HSE06 run on O vacancy near the amorphous HfO2/amorphous In3GaZn2O8 interface, 2.0 Å into the amorphous In3GaZn2O8 from interface 2, total charge 0, reaction: the O vacancy + H2 → 2 H on its cations (remark: one path at one site in one model; not checked against measurements) finished: E_FS − E(site⁰) − E(H2, gas) = 0.68 eV
harmonic transition-state theory on r2SCAN+rVV10//rev-vdW-DF2 run on HCl decomposition (HCl* → Cl* + H*) over N-modified Rh(111) with 6.0 N adatoms per nm², 1.01 nm² of surface per periodic cell (remark: the same calculation in rev-vdW-DF2 missed its lab check on clean surfaces' barriers; the layer rearranges into a lower form than its reference; the layer has a lower arrangement that the search missed; the slab's lower magnetic state isn't used) finished: log10 of the reverse rate coefficient in s⁻¹ per surface site at 300 °C, for unit coverages of the reacting species = 6.7